Calculated properties

When the gas-phase ion-pair formation e⁻ + ZrCl2(OiPr) → ZrCl(OiPr)⁺ + Cl⁻ + e⁻ is calculated with CCSD(T)//ωB97X-D3(BJ) (remark: not checked against measurements), the thermochemical threshold at 0 K is 8.20 eV.
When the gas-phase dissociative ionization e⁻ + BMe3(NHMe2) → BMe3 + HNMe2⁺ + 2 e⁻ is calculated with ωB97M-V//ωB97X-D3(BJ) (remark: not checked against measurements), the thermochemical threshold at 0 K is 8.92 eV.
When the gas-phase dissociative ionization e⁻ + Y(NEtMe)2(OH) → Y(NEtMe)2⁺ (rearranged) + OH + 2 e⁻ is calculated with B2GP-PLYP-D3(BJ)//ωB97X-D3(BJ) (remark: not checked against measurements), the thermochemical threshold at 0 K is 10.21 eV.
When the gas-phase dissociative electron attachment e⁻ + Nb(O)Et3 → NbEt3 + O⁻ is calculated with ωB97M-V//ωB97X-D3(BJ) (remark: not checked against measurements), the thermochemical threshold at 0 K is 6.24 eV.
When the gas-phase dissociative ionization e⁻ + Mn(EtCp)(OH) → Mn(EtCp)⁺ + OH + 2 e⁻ is calculated with B2GP-PLYP-D3(BJ)//ωB97X-D3(BJ) (remark: not checked against measurements), the thermochemical threshold at 0 K is 10.75 eV.
We ran r2SCAN-D4//ωB97X-D3(BJ) on the gas-phase dissociative ionization e⁻ + BMe2(CH2SiMe3) → BMe2 + CH2SiMe3⁺ (rearranged) + 2 e⁻ (remark: not checked against measurements) and found that its thermochemical threshold at 0 K is 10.72 eV.
When the gas-phase dissociative ionization e⁻ + GeMe3(NCO) → GeMe2(NCO) + CH3⁺ + 2 e⁻ is calculated with CCSD(T)//ωB97X-D3(BJ) (remark: not checked against measurements), the thermochemical threshold at 0 K is 13.29 eV.
We ran r2SCAN-D4//ωB97X-D3(BJ) on the gas-phase ion-pair formation e⁻ + W(CO)4(NCMe) → W(CO)3(NCMe)⁻ (rearranged) + CO⁺ + e⁻ (NCMe: acetonitrile) (remark: not checked against measurements) and found that its thermochemical threshold at 0 K is 13.66 eV.
When the gas-phase dissociative ionization e⁻ + SiI(NMe2)2 → SiI(NMe2) + NMe2⁺ (rearranged) + 2 e⁻ is calculated with r2SCAN-D4//ωB97X-D3(BJ) (remark: not checked against measurements), the thermochemical threshold at 0 K is 8.03 eV.
We ran r2SCAN-D4//ωB97X-D3(BJ) on the gas-phase dissociative electron attachment e⁻ + SbCl2(NEtMe) → SbCl2⁻ + NEtMe (remark: not checked against measurements; a ground state's spin is unsure) and found that its thermochemical threshold at 0 K is 0.43 eV.
When the gas-phase ion-pair formation e⁻ + Ga(MeCp)Me → Ga(MeCp)⁺ + CH3⁻ + e⁻ is calculated with CCSD(T)//ωB97X-D3(BJ) (remark: not checked against measurements), the thermochemical threshold at 0 K is 8.20 eV.
We ran r2SCAN-D4//ωB97X-D3(BJ) on the gas-phase dissociative ionization e⁻ + Mo(acac)3 → Mo(acac)2⁺ + acac + 2 e⁻ (acac: acetylacetonato) (remark: not checked against measurements) and found that its thermochemical threshold at 0 K is 9.91 eV.
When the reaction NbCl<sub>5</sub>(C<sub>2</sub>H<sub>4</sub>)(g) + e⁻ → NbCl<sub>4</sub>(C<sub>2</sub>H<sub>4</sub>)⁺(g) + Cl(g) + 2e⁻ is calculated with PBE0-D3(BJ)//ωB97X-D3(BJ) (remark: not checked against measurements), the thermochemical threshold at 0 K is 10.42 eV.
We ran B2GP-PLYP-D3(BJ)//ωB97X-D3(BJ) on the gas-phase dissociative electron attachment e⁻ + WHEt5 → WEt5⁻ (rearranged) + H (remark: not checked against measurements) and found that its thermochemical threshold at 0 K is 1.35 eV.
We ran PBE0-D3(BJ)//ωB97X-D3(BJ) on the gas-phase ion-pair formation e⁻ + SiCl3(hfac) → SiCl2(hfac)⁺ + Cl⁻ + e⁻ (hfac: hexafluoroacetylacetonato) (remark: not checked against measurements) and found that its thermochemical threshold at 0 K is 6.50 eV.
When the gas-phase ion-pair formation e⁻ + Sc(OEt)3 → Sc(OEt)2⁺ + OEt⁻ + e⁻ is calculated with B2GP-PLYP-D3(BJ)//ωB97X-D3(BJ) (remark: not checked against measurements), the thermochemical threshold at 0 K is 8.93 eV.
We ran CCSD(T)//ωB97X-D3(BJ) on the gas-phase dissociative ionization e⁻ + ZrCl3(OEt) → ZrCl2(OEt)⁺ + Cl + 2 e⁻ (remark: not checked against measurements) and found that its thermochemical threshold at 0 K is 12.08 eV.
When the gas-phase dissociative electron attachment e⁻ + MgCl(OSiMe3) → Mg(OSiMe3) + Cl⁻ is calculated with CCSD(T)//ωB97X-D3(BJ) (remark: not checked against measurements), the thermochemical threshold at 0 K is 1.26 eV.
We ran CCSD(T)//ωB97X-D3(BJ) on the gas-phase dissociative electron attachment e⁻ + Mg(NH2)(OtBu) → Mg(NH2)⁻ + OtBu (remark: not checked against measurements) and found that its thermochemical threshold at 0 K is 3.26 eV.
We ran B2GP-PLYP-D3(BJ)//ωB97X-D3(BJ) on the gas-phase dissociative electron attachment e⁻ + CrO2Et2 → Cr(O)Et2 + O⁻ (remark: not checked against measurements; the double hybrid and the other functionals disagree; spin-contaminated) and found that its thermochemical threshold at 0 K is 5.24 eV.
When the gas-phase ion-pair formation e⁻ + WOCl<sub>4</sub>(py) → WOCl<sub>3</sub>(py)⁺ + Cl⁻ + e⁻ (py: pyridine) is calculated with ωB97M-V//ωB97X-D3(BJ) (remark: not checked against measurements), the thermochemical threshold at 0 K is 6.28 eV.
When the gas-phase dissociative electron attachment e⁻ + Ni(allyl)(hfac) → Ni(allyl) + hfac⁻ (hfac: hexafluoroacetylacetonato) is calculated with r2SCAN-D4//ωB97X-D3(BJ) (remark: not checked against measurements), the thermochemical threshold at 0 K is 1.30 eV.
When the gas-phase dissociative electron attachment e⁻ + Se(NHMe)(NEtMe) → Se(NEtMe)⁻ + NHMe is calculated with B2GP-PLYP-D3(BJ)//ωB97X-D3(BJ) (remark: not checked against measurements), the thermochemical threshold at 0 K is 0.56 eV.
We ran B2GP-PLYP-D3(BJ)//ωB97X-D3(BJ) on the gas-phase ion-pair formation e⁻ + SeMe(OtBu) → Se(OtBu)⁻ + CH3⁺ + e⁻ (remark: not checked against measurements) and found that its thermochemical threshold at 0 K is 10.47 eV.